orthorhombic VGeSi (Fdd2, #43) by PW91 (remark: doubtful: it includes the strain energy of another functional's geometry) -> formation energy per atom -0.21 eV atom⁻¹
monoclinic NiCoPt₂Si₄ (Pm, #6) by r2SCAN meta-GGA -> mean density of states in a window of roughly ±0.2 eV centred on EF 0.270 states/eV per atom
SnPbO₂, nanosheet, +0.8% in-plane biaxial strain by DFT (PBE) -> electron affinity 2.23 eV
orthorhombic HfAl₂SrO₆ (Imm2, #44), uniaxial strain ∥ [100]: -4.5%, transverse dimensions constant by HSE06@PBE -> computed Eg^dir 5.981 eV
tetragonal AlInSc₂N₄ (I4̄m2, #119) by mBJ -> computed Eg^dir 2.563 eV
alpha-MgH2 (P42/mnm) by DFT (PBEsol) -> mass density 1.456 g/cm3, nearest-neighbor distance averaged over all atoms 1.925 Å, lattice parameter a 4.469 Å, cell length c 3.005 Å, mean H-site bond distance (CN = 3) 1.938 Å [experiment: density = 1.42 g/cm³ (β, rutile type, calculated from unit cell), a = 4.518, c = 3.021 Å (rutile, powder, synchrotron XRD)]
body-centered tetragonal Sn (I4/mmm, #139), (110)-plane biaxial strain: -1.2% by DFT-LDA -> computed energy gap 0.00 eV [experiment: unstrained Sn (α): band gap = 0.0 eV (300 K, direct)]
trigonal ZnCuSSe (P3m1, #156) by WC -> mean density of states in a window of roughly ±0.2 eV centred on EF 0.481 states/eV per atom, average electron speed at the Fermi level 3.895 10⁵ m/s
orthorhombic AlCuRuNb (Pmmm, #47) by MACE-MPA-0 (machine-learned potential) (remark: doubtful: it relaxed to a cell whose proportions differ from the given one's by over 8%) -> modulus of rigidity (Hill average) 42.00 GPa, VRH Young's modulus 117.1 GPa, VRH Poisson's ratio 0.394, polycrystalline longitudinal sound velocity 5.445 km s⁻¹, transverse sound velocity vt of the polycrystalline aggregate 2.279 km s⁻¹, ΘD (elastic) 314.0 K
rocksalt LaS by r2SCAN meta-GGA -> mass density 5.577 g/cm3, nearest-neighbor distance averaged over all atoms 2.941 Å, lattice parameter a 5.883 Å, mean La-site bond distance (CN = 6) 2.941 Å [experiment: density = 5.75 g/cm³ (cubic), a = 5.852 Å (fcc)]
hexagonal CuBaP (P6₃/mmc, #194) by r2SCAN meta-GGA -> computed energy gap 0.00 eV
2H-SnS2 (P-3m1), +1.5% shear strain between [11-20] and [0001] by MACE-MPA-0+D3(BJ) (machine-learned potential) -> lowest q = 0 optical phonon frequency ν_opt (minus sign if imaginary) 199.3 cm-1
monoclinic BiScO₃ (Cc, #9) by DFT-LDA -> CBM effective mass 0.50 m0
hexagonal ordered Ta₀.₅Nb₀.₅Co₂ (P6̄m2, #187) by SevenNet-0 (machine-learned potential) -> lowest q = 0 optical phonon frequency ν_opt (minus sign if imaginary) 37.33 cm-1
tetragonal MoAl₂ (P4/mmm, #123) by TPSS -> computed energy gap 0.00 eV [experiment: MoAl2 (phase not stated): band gap = 0 eV (metallic, no gap)]
rhombohedral MgB₂ZrO₆ (R3̄, #148) by DFT (PBEsol) -> harmonic mean of the directional hole effective masses 2.232 m0, modulus of rigidity (Hill average) 77.34 GPa, VRH Young's modulus 196.9 GPa, elastic stiffness c11 306.1 GPa, elastic stiffness c12 101.8 GPa